First-principles data

Compound, Case, Theory, Remark, Core-level O 1s binding-energy shift (relative to its element's mean in the defect-free film) [eV]
amorphous In-Ga-Zn oxide (In:Ga:Zn = 1:2:1), "O atom (neighbours Zn at 1.93 Å (which has 4 O), Ga at 1.96 Å (4 O), In at 2.14 Å (5 O), In at 2.58 Å (6 O); 2.04 Å from the defect) at an O vacancy with one H 3.9 Å away (charge -1; as H on metal; the missing O was bonded to 1 In, 2 Ga and 1 Zn; the metals nearest to the vacant site are Ga at 1.8 Å, In at 2.0 Å, In at 2.2 Å, Zn at 2.5 Å and In at 3.2 Å)", HSE06 ΔSCF on r²SCAN geometries, "not checked against measurements; a learned potential made the glass; the structure isn't a minimum in HSE06; metals trap two of the electrons, and in HSE06 such forms are almost never as stable as charge +1; without the cell's charged background, about 0.2 eV higher per unit of positive charge", -1.02
In2O3 with an amorphous structure, "O atom (neighbours In at 2.11 Å (which has 6 O), In at 2.14 Å (5 O), In at 2.15 Å (6 O), In at 2.25 Å (6 O)), sample 6, generated by quenching, no defect introduced", LAK ΔSCF on r²SCAN geometries, not checked against measurements; a learned potential made the glass, 0.44